First-principles data

Compound	Space group	Case	Functional	Remark	Result
(101) face of alpha-cristobalite SiO2 carrying 4.9 hydroxyls per square nanometre as single silanols	-	C atom (bonded to H, 2 C and La; one of 12 alike) of intact adsorbed La(iPrCp)3, surface coverage 0.61 nm⁻²	r2SCAN on r2SCAN+rVV10 geometries	less sure, as electrons probably drifted into a level that the hole pulls down	net Bader charge of the core-ionized carbon atom, core-hole charge included -1.29 e; screening electrons gained by the adsorbate with the core hole (Bader count, which overstates charge transfer) 0.06
amorphous HfO2 with 6.7 OH per nm²	-	C atom (in C5H9O2; bonded to 4 C) of reacted tBuCOOH (split into C5H9O2 (on Hf) and H (on O)), coverage 0.84 per nm²	r2SCAN on r2SCAN+rVV10 geometries	one small patch, and a learned potential made the glass; other products may be lower	Bader effective charge of carbon in the ground state 0.09 e; net Bader charge of the core-ionized carbon atom, core-hole charge included -0.99 e; screening electrons gained by the adsorbate with the core hole (Bader count, which overstates charge transfer) 0.11
O-precovered Ru(0001) (0.25 ML, hcp sites, 2×2)	-	C atom (bonded to 2 H and 2 C) of intact adsorbed EtCOOH, surface coverage 0.99 nm⁻²	r2SCAN on r2SCAN+rVV10 geometries	-	Bader effective charge of carbon in the ground state 0.11 e
alpha-Al2O3	R-3c, no. 167	C_Al-N_O, charge 0, atom: C with 1 N at 1.29 Å and 2 O at 1.36 to 1.37 Å, part of the defect	r²SCAN	-	ground-state partial charge on carbon from Bader analysis 1.98 e
bare W(110)	-	C atom (bonded to 3 H and C) of intact adsorbed MeCHO, coverage 0.88 per nm²	r2SCAN on r2SCAN+rVV10 geometries	-	Bader effective charge of carbon in the ground state -0.02 e; net Bader charge of the core-ionized carbon atom, core-hole charge included -1.11 e; screening electrons gained by the adsorbate with the core hole (Bader count, which overstates charge transfer) 0.50
RuAl(110) (clean surface)	-	C atom (in C12H13Ru; bonded to H and 2 C, and to 2 Ru of the surface) of reacted (benzene)(1,3-cyclohexadiene)ruthenium (split into C12H13Ru (on Al and Ru) and H (on Ru)), surface coverage 1.00 nm⁻²	r2SCAN on r2SCAN+rVV10 geometries	other products may be lower	Bader effective charge of carbon in the ground state -0.24 e; net Bader charge of the core-ionized carbon atom, core-hole charge included -1.14 e; screening electrons gained by the adsorbate with the core hole (Bader count, which overstates charge transfer) 0.93
bare TiN(100)	-	C atom (in C8H10O2Ru; bonded to O and Ru; C-O 1.20 Å, C-Ru 1.84 Å) of the adsorbed product of the step Ru(dmbd)(CO)3 → Ru(dmbd)(CO)2* + CO* (dmbd = 2,3-dimethylbutadiene), coverage 0.86 per nm²	r2SCAN on r2SCAN+rVV10 geometries	the product may have lower forms	Bader effective charge of carbon in the ground state 0.69 e; net Bader charge of the core-ionized carbon atom, core-hole charge included 0.01 e; screening electrons gained by the adsorbate with the core hole (Bader count, which overstates charge transfer) 0.78
Ir(111) surface with a 1/4 ML (2×2) oxygen overlayer in fcc hollow sites	-	C atom (bonded to 3 H and C; one of 2 alike) of intact adsorbed AlMe2(OiPr), surface coverage 0.98 nm⁻²	r2SCAN on r2SCAN+rVV10 geometries	at best metastable, as a reacted form is lower	Bader effective charge of carbon in the ground state 0.03 e; net Bader charge of the core-ionized carbon atom, core-hole charge included -1.10 e; screening electrons gained by the adsorbate with the core hole (Bader count, which overstates charge transfer) 0.30
AlN(10-10) (clean surface)	-	C atom (bonded to 2 O and C, and to N of the surface) of intact adsorbed acetic acid, surface coverage 1.08 nm⁻²	r2SCAN on r2SCAN+rVV10 geometries	at best metastable, as a reacted form is lower	Bader effective charge of carbon in the ground state 1.36 e; net Bader charge of the core-ionized carbon atom, core-hole charge included 0.22 e; screening electrons gained by the adsorbate with the core hole (Bader count, which overstates charge transfer) 0.61
bare Si(100) slab with p(2×2) dimer buckling	-	C atom (bonded to 2 H, N and C) of intact adsorbed HNEtMe, surface coverage 0.85 nm⁻²	r2SCAN on r2SCAN+rVV10 geometries	-	Bader effective charge of carbon in the ground state 0.30 e; net Bader charge of the core-ionized carbon atom, core-hole charge included -0.79 e; screening electrons gained by the adsorbate with the core hole (Bader count, which overstates charge transfer) 0.18
Mo(110)-(2×1)-O (θ = 1/2, 3-fold hollow sites)	-	C atom (in C6H8Ru; bonded to H, 2 C and Ru; one of 4 alike) of reacted (benzene)(1,3-cyclohexadiene)ruthenium (split into C6H8Ru (on Mo and O) and C6H6 (with no bond to the surface)), surface coverage 0.89 nm⁻²	r2SCAN on r2SCAN+rVV10 geometries	other products may be lower	Bader effective charge of carbon in the ground state -0.16 e; net Bader charge of the core-ionized carbon atom, core-hole charge included -1.24 e; screening electrons gained by the adsorbate with the core hole (Bader count, which overstates charge transfer) 0.78; spread of the C 1s initial-state shifts across like atoms (highest minus lowest) 0.26 eV
4H-SiC	P63mc	P on Si's site next to interstitial O, 4H polytype, charge -1, on the Si site with 4 C at 1.88 to 1.89 Å	r²SCAN	-	average net Bader charge of 3 carbon atoms at a distance of 1.9 Å from the defect centre -2.38 e; average net Bader charge of 3 silicon atoms at a distance of 2.3 Å from the defect centre 2.77 e; net atomic charge from Bader analysis for one C atom 2.8 Å from the center of the defect -2.45 e; average net Bader charge of 3 carbon atoms at a distance of 2.9 Å from the defect centre -2.70 e; average net Bader charge of 4 silicon atoms at a distance of 3.3 Å from the defect centre 2.75 e; net atomic charge from Bader analysis for one Si atom 3.9 Å from the center of the defect 2.75 e
bare C54-TiSi2(001)	-	C atom (bonded to 3 H and Ga, and to Ti of the surface; one of 2 alike) of intact adsorbed GaMe3, coverage 0.64 per nm²	r2SCAN on r2SCAN+rVV10 geometries	the thin slab distorts; the surface is metastable, as it has a lower form; at best metastable, as a reacted form is lower	Bader effective charge of carbon in the ground state -0.54 e; net Bader charge of the core-ionized carbon atom, core-hole charge included -1.24 e; screening electrons gained by the adsorbate with the core hole (Bader count, which overstates charge transfer) 0.51